Computed values

HSE06@PBE predicts that a neutral vacancy on the oxygen sublattice (V_O) (next to 2 Ge and 1 Sn) in SnGeO4 in Pnc2 (24-atom supercell) has a theoretical largest gap near EF of 2.171 eV and a theoretical E_LUMO − E_HOMO of 2.171 eV.